Formula; Space group; System; Functional; Result
ordered CdS0.5Se0.5; No. 166; constrained to the Sn2SSe lattice; GGA-PBEsol; "mean distance to the nearest neighbour 2.912 Å; mean distance from the Cd site to its 6 nearest neighbours 2.922 Å"
In3Ga; Cmmm; -4.5% biaxial strain in the (100) plane, other dimensions held; r²SCAN; "mean distance to the nearest neighbour 3.077 Å; shortest distance from In to its first shell of neighbours 3.077 Å; longest distance from In to its first shell of neighbours 3.176 Å"
1T-hafnium disulfide; -; (0001)-plane biaxial strain: +1%, cell clamped out of plane; PBE+D3(BJ); "mean distance to the nearest neighbour 2.549 Å; shortest distance from Hf to its first shell of neighbours 2.549 Å; longest distance from Hf to its first shell of neighbours 2.549 Å"
MnFe2Ni9; No. 164; (0001)-plane biaxial strain: +3%, cell clamped out of plane; GGA-PBEsol; "mean distance to the nearest neighbour 2.486 Å; shortest distance from Ni to its first shell of neighbours 2.479 Å; longest distance from Ni to its first shell of neighbours 2.565 Å"
CdHgTe2; P3m1; +2.4% uniaxial strain along [1-100], other dimensions held; GGA-PBE; "mean distance to the nearest neighbour 2.894 Å; shortest distance from Te to its first shell of neighbours 2.891 Å; longest distance from Te to its first shell of neighbours 2.911 Å"
Sc5In2N7; No. 139; (001)-plane biaxial strain: -2.25%, cell clamped out of plane; GGA-PBEsol; "mean distance to the nearest neighbour 2.203 Å; shortest distance from In to its first shell of neighbours 2.208 Å; longest distance from In to its first shell of neighbours 2.345 Å"
cesium bromide; No. 221; constrained to the TlBr lattice; GGA-PBE; "mean distance to the nearest neighbour 3.503 Å; mean distance from the Cs site to its 8 nearest neighbours 3.503 Å"
Zn5HgS6; No. 156; constrained to the Cd5HgS6 lattice; r²SCAN; "mean distance to the nearest neighbour 2.500 Å; mean distance from the Zn site to its 4 nearest neighbours 2.528 Å"
Ti3Ta3Al2C4; P3m1; +1% biaxial strain in the (10-10) plane, other dimensions held; GGA-PBE; "mean distance to the nearest neighbour 2.276 Å; shortest distance from C to its first shell of neighbours 2.089 Å; longest distance from C to its first shell of neighbours 2.234 Å"
MoCr2Si6; No. 21; (010)-plane biaxial strain: +1%, cell clamped out of plane; GGA-PBEsol; "mean distance to the nearest neighbour 2.486 Å; shortest distance from Cr to its first shell of neighbours 2.466 Å; longest distance from Cr to its first shell of neighbours 2.613 Å"
TaWO4; P-421m; +3% uniaxial strain along [100], other dimensions held; r²SCAN; "mean distance to the nearest neighbour 2.023 Å; shortest distance from O to its first shell of neighbours 1.970 Å; longest distance from O to its first shell of neighbours 2.123 Å"
RuCo3Si8; No. 65; (001)-plane biaxial strain: -2.25%, cell clamped out of plane; GGA-PBEsol; "mean distance to the nearest neighbour 2.270 Å; shortest distance from Ru to its first shell of neighbours 2.372 Å; longest distance from Ru to its first shell of neighbours 2.385 Å"
CoIrCl6; -; freestanding sheet, biaxial strain ε_∥ = +1.5%; GGA-PBE; "mean distance to the nearest neighbour 2.296 Å; height between the outermost atoms 2.533 Å; shortest distance from Ir to its first shell of neighbours 2.362 Å; longest distance from Ir to its first shell of neighbours 2.362 Å"
covellite CuS; P63/mmc; +3.6% uniaxial strain along [0001], other dimensions held; GGA-PBE; "mean distance to the nearest neighbour 2.220 Å; shortest distance from S to its first shell of neighbours 2.133 Å; longest distance from S to its first shell of neighbours 2.442 Å"
Mo2CoNiP2; No. 189; (0001)-plane biaxial strain: +1%, cell clamped out of plane; GGA-PBE; "mean distance to the nearest neighbour 2.301 Å; shortest distance from P to its first shell of neighbours 2.209 Å; longest distance from P to its first shell of neighbours 2.443 Å"
In2B2P3As; No. 25; (100)-plane biaxial strain: +1.5%, cell clamped out of plane; GGA-PBEsol; "mean distance to the nearest neighbour 2.194 Å; shortest distance from In to its first shell of neighbours 2.504 Å; longest distance from In to its first shell of neighbours 2.590 Å"
Nb2Zr2TiN5; R-3m; on the lattice of Hf2Zr2TiN5; GGA-PBEsol; "mean distance to the nearest neighbour 2.221 Å; mean distance from the Nb site to its 6 nearest neighbours 2.228 Å"
strontium chloride; No. 58; constrained to the CaCl2 lattice; GGA-PBEsol; "mean distance to the nearest neighbour 2.776 Å; mean distance from the Sr site to its 6 nearest neighbours 2.779 Å"
ordered Sc0.4In0.4Al0.2N; No. 160; (0001)-plane biaxial strain: +1.6%, cell clamped out of plane; GGA-PBEsol; "mean distance to the nearest neighbour 2.238 Å; shortest distance from Sc to its first shell of neighbours 2.239 Å; longest distance from Sc to its first shell of neighbours 2.268 Å"
Co2NiSi6; I4/mmm; +2.4% biaxial strain in the (001) plane, other dimensions held; GGA-PBE; "mean distance to the nearest neighbour 2.351 Å; shortest distance from Ni to its first shell of neighbours 2.383 Å; longest distance from Ni to its first shell of neighbours 2.383 Å"
NiAs-type MoN; P63/mmc; +4.5% shear strain between [11-20] and [0001]; GGA-PBEsol; "mean distance to the nearest neighbour 2.119 Å; shortest distance from N to its first shell of neighbours 2.119 Å; longest distance from N to its first shell of neighbours 2.203 Å"
Li2IrCd; No. 216; constrained to the Li2IrGa lattice; GGA-PBEsol; "mean distance to the nearest neighbour 2.576 Å; mean distance from the Cd site to its 8 nearest neighbours 2.576 Å"
ordered In0.5Ga0.25Al0.25Sb0.25As0.75; No. 8; -4.5% strain along [100], no Poisson relaxation; GGA-PBEsol; "mean distance to the nearest neighbour 2.504 Å; shortest distance from Al to its first shell of neighbours 2.406 Å; longest distance from Al to its first shell of neighbours 2.513 Å"
AlSc2Ga3N6; No. 156; +2% strain along [0001], no Poisson relaxation; GGA-PBEsol; "mean distance to the nearest neighbour 2.138 Å; shortest distance from Ga to its first shell of neighbours 2.131 Å; longest distance from Ga to its first shell of neighbours 2.168 Å"